Simulation summary

We ran DFT (LDA) on rhombohedral CaZnO2 [R-3m, #166] and found that its formation energy is -2.35 eV per atom.
When tetragonal CaAgZnSi2 [I-4m2, #119] is calculated with mBEEF, the formation energy is -0.28 eV per atom.
When Ga4PAs2Sb [Amm2] is calculated with DFT-PBEsol, the formation energy is -0.25 eV per atom.
When tetragonal TaNbPt4Al6 [I4/mmm, #139] is calculated with rev-vdW-DF2, the formation energy is -0.71 eV per atom.
We ran rev-vdW-DF2 on monoclinic SnPt3Se8 [C2/m, #12] and found that its formation energy is -0.36 eV per atom.
When rhombohedral GaAl3P2Sb2 [R3m, #160] is calculated with DFT (LDA), the formation energy is -0.26 eV per atom.
We ran PET-OMat-S (machine-learned potential) on tetragonal AlB3N4 [P-4m2, #115] and found that its formation energy is -1.08 eV per atom.
When rhombohedral Ba2CuAl2 [R-3m, #166] is calculated with OFR2, the formation energy is -0.22 eV per atom.